DFT results

DFT (r2SCAN) predicts that Zn at the Σ7 (321)[-111] symmetric tilt grain boundary in fcc Ir (substituting on the most open Ir site, one solute atom per 0.83 nm²) (remark: this method missed its lab check) has an impurity segregation energy with respect to the substitutional position in bulk Ir (negative = attractive) of -0.14 eV.

DFT (r2SCAN) predicts that Ti at the Ir(111)/α-Al2O3(0001) coincidence interface with Al-terminated α-Al2O3 (one solute atom per 0.77 nm², with Al2O3 strained -1.1% and -1.1% to fit a 3:1 surface-cell match at 30° rotation) (remark: not checked against measurements; an idealized interface, with no sites tried inside the Al2O3; the cell's two interfaces act on each other across the thin layer) has an energy change on moving the solute from a substitutional site in bulk Ir to the most stable segregation site of -0.57 eV.